As₂CaNi₂ (space group P4/nmm) | r2SCAN | formation energy -0.73 eV per atom
CdHg₄SeTe₄ (space group Imm2) | SOGGA | formation energy -0.16 eV per atom
BiIn (space group P2/m), P2/m-ordered, unlike-pair fraction 50% | SCAN (remark: doubtful: it includes the strain energy of another functional's geometry) | formation energy 0.03 eV per atom
AsCs₂Tl (space group Amm2) | RPA@r²SCAN | formation energy -0.39 eV per atom
Sr2Mg2ZnHg3Si4 (space group P1) | PET-OMAD-S (machine-learned potential) (remark: doubtful) | formation energy -0.24 eV per atom
Hg₄SSeTe₆Zn₄ (space group P1) | r2SCAN | formation energy -0.38 eV per atom
FeIrNiGa (space group F-43m) | HSE06 (remark: doubtful) | formation energy -0.43 eV per atom
BiLaO₂Te (space group P2₁/m) | MACE-MPA-0 (machine-learned potential) | formation energy -2.04 eV per atom
Nb6FeAl2 (space group P-62m) | PET-OMat-S (machine-learned potential) | formation energy -0.17 eV per atom
CoRhZr₄ (space group I422) | PBEsol | formation energy -0.42 eV per atom
Sc₂Se₂Te (space group R3m) | LDA | formation energy -1.58 eV per atom
Cl₆CuNiRb₂ (space group P-3m1) | PBEsol (remark: doubtful) | formation energy -1.18 eV per atom
CoSi₂ (space group P6/mmm) | LDA (remark: doubtful: it includes the strain energy of another functional's geometry) | formation energy 0.26 eV per atom; vs expt.: CoSi2 (Fm-3m): formation enthalpy = -100 kJ/mol
CsCl-type MnRh | optB88-vdW (remark: doubtful: it includes the strain energy of another functional's geometry) | formation energy -0.15 eV per atom
Al₂As₅B₂In (space group R3m) | PBEsol | formation energy 0.05 eV per atom
ordered GaAs₀.₅Sb₀.₅ (space group Aem2) | r2SCAN | formation energy -0.32 eV per atom
Hg3Be2Se4Te (space group Imm2) | HSE06 | formation energy -0.45 eV per atom
AlC₂VW₂ (space group P6₃/mmc) | PBEsol | formation energy -0.23 eV per atom
Al₂GeLa₂ (space group Cmcm) | PBEsol | formation energy -0.64 eV per atom
Au₅In (space group R32) | rMS-RPBEl | formation energy -0.10 eV per atom
IrPdPtSi₃ (space group P4mm) | MACE-MPA-0 (machine-learned potential) (remark: doubtful: it relaxed to a cell whose proportions differ from the given one's by over 8%) | formation energy -0.28 eV per atom
Ru₆Si₅Ti (space group Cmmm) | MACE-MPA-0 (machine-learned potential) | formation energy -0.73 eV per atom
NiAl2Cu5 (space group Pmmm) | PET-OMat-S (machine-learned potential) | formation energy -0.16 eV per atom
Ag₃In₃Ni₄ (space group P2/m) | MACE-MPA-0 (machine-learned potential) | formation energy 0.04 eV per atom